Simulation summary

We ran r²SCAN+rVV10 on single-layer MoS₂ with 11.5 adsorbed H atoms per nm² (surface area of 1.40 nm² per cell) (remark: a rebuilt layer, which a real surface needn't reach; from a provisional projection) and found that its ICOHP_avg,before of retained Mo–S back bonds for surface Mo that ends up bonded to 2 added H is -3.46 eV and its mean ICOHP of the intact Mo–S back bonds after modification, for surface Mo bonded to 2 added H is -3.53 eV.